| crystal | symmetry | system | method | formation energy [eV per atom] |
|---|---|---|---|---|
| gamma-Ta2Ba4O9 | No. 176 | - | hybrid DFT (HSE06) | -3.1 |
| InZnAsTe | No. 160 | - | DFT (r2SCAN) | -0.5 |
| Hf2Cr2C3 | C2/m | - | DFT (r2SCAN) | -0.6 |
| SnIn6Mg2 | No. 2 | - | r2SCAN+rVV10 | 0.0 |
| PuNi2Ga | Pmma | - | DFT (r2SCAN) | -0.4 |
| GaAg16B15Se32 | No. 82 | - | r2SCANh | -0.2 |
| Co2CrTi3 | No. 164 | no spin | r2SCAN+rVV10 | -0.2 |
| Lu6In5GaO18 | Cm | - | r2SCANh | -2.9 |